crystal  system  functional  remark  computed VBM–CBM gap (counting any defect levels) [eV]
non-polar orthorhombic (Pbcn) HfO2 with V on 3.12% of the cation sites and N on 1.56% of the anion sites  stress-free, one quasi-random Hf31VO63N cell  r2SCAN  not checked against measurements  2.67